formula  symmetry  theory  remark  result
AgAlSeTe  I212121  r2SCANh  -  theoretical band gap 2.1 eV
orthorhombic CaInCl3  #63  PBEsol  -  transverse speed of sound in a polycrystal 1.752 km/s; elastic Debye temperature 193.9 K
orthorhombic K2PdS2  #36  r2SCAN  -  static dielectric constant 8
trigonal Pt2Fe7  #162  PBEsol  doubtful: the cells may be in different spin or electronic states, so their differences needn't come from the stated change  volume 12 Å³/atom